With ωB97X-D3(BJ), we obtain for the Ti(NH2)3I···NH3 precursor complex on the gas-phase protolysis pathway to Ti(NH2)4 + HI (2S+1 = 1) a r_Ti–I (bond cleaved in the reaction) of 2.69 Å, a Ti-I Mayer bond order (bond broken by the reaction) of 0.85, a r_H–N (bond cleaved in the reaction) of 1.01 Å, a H-N Mayer bond order (bond broken by the reaction) of 0.97, a distance between the Ti and N atoms that become bonded in the reaction of 2.33 Å and a MBO of the Ti–N bond that forms in the reaction of 0.32.